Calculated properties

Mo3WIr2Ni2 (Fmm2, no. 42) by MACE-MPA-0 (machine-learned potential) → transverse elastic wave velocity in the polycrystal 2.887 km/s, Debye temperature (elastic) 398.1 K
Ag2Zn2In2Se5S (P1, no. 1) by SevenNet-0+D3(BJ) (machine-learned potential) → transverse elastic wave velocity in the polycrystal 1.399 km/s, Debye temperature (elastic) 160.6 K
Pt6CdAg3 (Pm, no. 6) by PET-MAD-S 1.6 (machine-learned potential) → transverse elastic wave velocity in the polycrystal 1.753 km/s, Debye temperature (elastic) 232.8 K
YSc3Ag4 (Im-3m) by PET-OMAD-S (machine-learned potential) → transverse elastic wave velocity in the polycrystal 2.105 km/s, Debye temperature (elastic) 258.0 K
Al4N3P (I-42m, no. 121) by PBEsol → transverse elastic wave velocity in the polycrystal 5.350 km/s, Debye temperature (elastic) 764.2 K
Ir2SnPb3 (Pn-3m) by PET-MAD-S 1.6 (machine-learned potential) → transverse elastic wave velocity in the polycrystal 1.478 km/s, Debye temperature (elastic) 172.4 K
SrPbSn2O6 (Imm2, no. 44) by PBEsol → transverse elastic wave velocity in the polycrystal 2.901 km/s, Debye temperature (elastic) 406.6 K
Ca2AlGaO5 (Cm, no. 8) by SevenNet-l3i5 (machine-learned potential) → transverse elastic wave velocity in the polycrystal 3.912 km/s, Debye temperature (elastic) 564.6 K
Mg2Cd2Se3S (Imm2, no. 44) by PET-OMAD-S (machine-learned potential) → transverse elastic wave velocity in the polycrystal 2.577 km/s, Debye temperature (elastic) 310.9 K
SrGeNb2O8 (C2/m, no. 12) by PBEsol → transverse elastic wave velocity in the polycrystal 2.580 km/s, Debye temperature (elastic) 346.1 K
KSePS (Cc, no. 9) by PBEsol → transverse elastic wave velocity in the polycrystal 1.441 km/s, Debye temperature (elastic) 157.6 K
K2CaSn2S4 (C2/m) by PBEsol → transverse elastic wave velocity in the polycrystal 1.931 km/s, Debye temperature (elastic) 205.8 K
Zr3TiS8 (R-3m, no. 166) by r2SCAN → transverse elastic wave velocity in the polycrystal 2.974 km/s, Debye temperature (elastic) 345.7 K
BaPbTi3O8 (Cm) by PBEsol → transverse elastic wave velocity in the polycrystal 2.651 km/s, Debye temperature (elastic) 365.5 K
La2Co2RhNi (C2/m, no. 12) by MACE-MPA-0 (machine-learned potential) → transverse elastic wave velocity in the polycrystal 1.637 km/s, Debye temperature (elastic) 213.5 K
Na3SrCa2AsSb2 (Amm2) by PET-OMat-S (machine-learned potential) → transverse elastic wave velocity in the polycrystal 2.536 km/s, Debye temperature (elastic) 272.2 K
Ba2Sr2AsSe2I (P2/m) by rev-vdW-DF2 → transverse elastic wave velocity in the polycrystal 2.157 km/s, Debye temperature (elastic) 214.8 K
Ba3SrPt2I2 (Pm) by PET-MAD-S 1.6 (machine-learned potential) → transverse elastic wave velocity in the polycrystal 1.361 km/s, Debye temperature (elastic) 137.7 K
Cd2Si2P3As (C2, no. 5) by HSE06 → transverse elastic wave velocity in the polycrystal 3.119 km/s, Debye temperature (elastic) 369.7 K
Be2Cd2STe3 (Pmm2, no. 25) by HISS → transverse elastic wave velocity in the polycrystal 2.178 km/s, Debye temperature (elastic) 245.8 K
SrZrGe2O7 (C2) by PBEsol → transverse elastic wave velocity in the polycrystal 3.171 km/s, Debye temperature (elastic) 439.8 K
Tb2Mn3CoSi4 (C222, no. 21) by PET-OMat-S (machine-learned potential) → transverse elastic wave velocity in the polycrystal 3.190 km/s, Debye temperature (elastic) 423.6 K
AlRhF6 (R-3, no. 148) by PET-OMAD-S (machine-learned potential) → transverse elastic wave velocity in the polycrystal 3.168 km/s, Debye temperature (elastic) 461.5 K
In2TaAsO8 (Cmmm, no. 65) by HSE06 → transverse elastic wave velocity in the polycrystal 3.569 km/s, Debye temperature (elastic) 524.4 K
La2TaNbO8 (Cm) by SevenNet-0 (machine-learned potential) → transverse elastic wave velocity in the polycrystal 2.866 km/s, Debye temperature (elastic) 393.7 K
Hf3SnS8 (P2) by PBEsol → transverse elastic wave velocity in the polycrystal 2.541 km/s, Debye temperature (elastic) 303.4 K
BaSrAuO2I (C2/m) by PBEsol → transverse elastic wave velocity in the polycrystal 1.592 km/s, Debye temperature (elastic) 180.0 K, directional harmonic mean hole mass ⟨1/m_h*⟩⁻¹ 4.205 m₀
Na2Mg2SbP (P4mm, no. 99), superlattice with 1/1 periodicity by PBEsol → transverse elastic wave velocity in the polycrystal 2.620 km/s, Debye temperature (elastic) 300.4 K
CdHg2ZnTe4 (Amm2, no. 38) by BEEF-vdW → transverse elastic wave velocity in the polycrystal 1.424 km/s, Debye temperature (elastic) 144.0 K
MgNiO2 (I41/amd, no. 141) by PBEsol (remark: not the ground state) → transverse elastic wave velocity in the polycrystal 4.302 km/s, Debye temperature (elastic) 683.2 K
Rb2GeSeTe (P21/m) by r2SCAN → transverse elastic wave velocity in the polycrystal 1.010 km/s, Debye temperature (elastic) 98.33 K
Rb2KCu3Cl6 (C2/m, no. 12) by PBEsol → transverse elastic wave velocity in the polycrystal 0.763 km/s, Debye temperature (elastic) 76.87 K